First-principles data

With r2SCAN+rVV10, we obtain for a nanosheet of WS2 (2L, parallel, top-layer S over bottom-layer W) (remark: doubtful) a conduction band minimum below the vacuum level of 4.0 eV.
With r2SCAN+D3(BJ), we obtain for a sheet of InGaSSe a ΔHf of -0.7 eV/atom.
With vdW-DF-cx, we obtain for a nanosheet of TiS2 (2L, parallel, top-layer S over bottom-layer Ti) a bilayer E_bind per unit area of 0.356 J m⁻².
With DFT (PBE), we obtain for LaGdGe2Sn2 [Pmm2, no. 25] (2/2 SL) a ΔHf of -0.5 eV/atom.